First-principles data

rutile (titanium dioxide), O-site H | DD-RSH-CAM | distance from the H atom to its nearest neighbour, Ti (charge +1): 2.08 Å | displacement of the H atom from the lattice site (charge +1): 0.01 Å | distance from the H atom to its nearest neighbour, Ti (charge 0): 2.01 Å | displacement of the H atom from the lattice site (charge 0): 0.08 Å
tetragonal PTO (P4mm, no. 99), O-site H, lattice site of multiplicity 1 and Wyckoff letter b, bonded to 1 Ti, bond lengths averaging 1.76 Å | r²SCAN | distance from the H atom to its nearest neighbour, Ti (charge +1): 1.79 Å | displacement of the H atom from the lattice site (charge +1): 0.28 Å | distance from the H atom to its nearest neighbour, Ti (charge 0): 1.88 Å | displacement of the H atom from the lattice site (charge 0): 0.12 Å